crystal, functional, distance to the nearest Ag atom (at the easiest hop's saddle) [Å], height above the clean surface's outermost atom (at the easiest hop's saddle) [Å], Bader charge (at the easiest hop's saddle) [e], magnitude of its Hirshfeld spin moment (at the easiest hop's saddle) [μB]
one Pt adatom on the Ag(111) surface biaxially compressed by 1.5%, r2SCAN+rVV10, 2.58, 1.93, -0.43, 0.00